First-principles data

r2SCAN+D4 gives a neutral aluminum vacancy defect (VAl) (site 2 of 3) in GaAl3N4 (space group Cc) (32-atom cell) a net spin moment of the cell of 3 μB and a largest spin moment on one atom of 0.620 μB.

GGA-PBEsol gives a substitutional niobium impurity at the molybdenum site (NbMo) (site 1 of 2) in WMoS4 (space group Cm) (1 in 6) (remark: doubtful) a net spin moment of the cell of 0.000 μB and a largest spin moment on one atom of 0.000 μB.

optPBE-vdW predicts that a substitutional vanadium impurity at the silicon site in CdI2-type silicon disulfide (space group P-3m1) (1 in 9) has a net spin moment of the cell of 0.998 μB and a largest spin moment on one atom of 0.980 μB.

DSH gives a substitutional niobium impurity at the cadmium site (NbCd) in wurtzite cadmium selenide (space group P6_3mc) (5.56% Nb) a net spin moment of the cell of 3 μB and a largest spin moment on one atom of 1.548 μB.

r²SCAN predicts that a neutral oxygen self-interstitial (O_i) in double perovskite Sr2GdRuO6 (40-atom cell) (remark: not the ground state) has a net spin moment of the cell of 40 μB and a largest spin moment on one atom of 6.903 μB.

GGA-PBEsol gives a substitutional chromium impurity at the tellurium site (CrTe) in α-tellurium dioxide (1 in 8) a net spin moment of the cell of 2 μB.

GGA-PBEsol predicts that a neutral lead vacancy defect (VPb) (site 1 of 3) in Pb3Zr2TiO9 (space group P3m1) (30-atom cell) (remark: doubtful: the moment doesn't fit the electron count, so bands are partly filled on this k-mesh) has a net spin moment of the cell of 1.496 μB and a largest spin moment on one atom of 0.166 μB.

r²SCAN predicts that a substitutional boron impurity at the carbon site (BC) (site 2 of 2) in CsCaCO3F (space group P-62m) (1 in 6) has a net spin moment of the cell of 0.928 μB and a largest spin moment on one atom of 0.205 μB.

r²SCAN predicts that a substitutional chlorine impurity at the oxygen site (ClO) in nickel orthosilicate spinel (1 in 16) has a net spin moment of the cell of 15 μB and a largest spin moment on one atom of 1.659 μB.

N12 gives a substitutional tin impurity at the bismuth site (SnBi) (site 2 of 2) in SrBi2ZrO6 (space group R3) (1 in 8) a net spin moment of the cell of 0.999 μB and a largest spin moment on one atom of 0.276 μB.

mTASK gives a substitutional germanium impurity at the aluminum site (GeAl) in Sr3AlO4F (space group I4/mcm) (1 in 4) a net spin moment of the cell of 1.006 μB and a largest spin moment on one atom of 0.256 μB.

HSE gives a neutral chromium vacancy defect (VCr) in LaCr6S8 (space group R-3) (30-atom cell) (remark: doubtful: the run may have ended in a false, metastable or unconverged electronic or spin state) a net spin moment of the cell of 6 μB and a largest spin moment on one atom of 2.913 μB.

r²SCAN gives a substitutional gold impurity at the bismuth site (AuBi) in alpha-bismuth ferrite (1 in 8) a net spin moment of the cell of 0.000 μB and a largest spin moment on one atom of 3.880 μB.

r2SCAN+rVV10 gives a neutral sulfur self-interstitial (S_i) in RbFeS2O8 (space group P-3) (36-atom cell) (remark: not the ground state) a net spin moment of the cell of 15 μB and a largest spin moment on one atom of 4.095 μB.

r²SCAN predicts that a neutral argon interstitial defect (Ar_i) in NaSrCuF6 (space group P312) (27-atom cell) has a net spin moment of the cell of 6 μB and a largest spin moment on one atom of 1.233 μB.

DFT-LDA gives a substitutional manganese impurity at the chromium site (MnCr) in NaCrSe2 (space group P-3m1) (1 in 9) a net spin moment of the cell of 28 μB and a largest spin moment on one atom of 4.178 μB.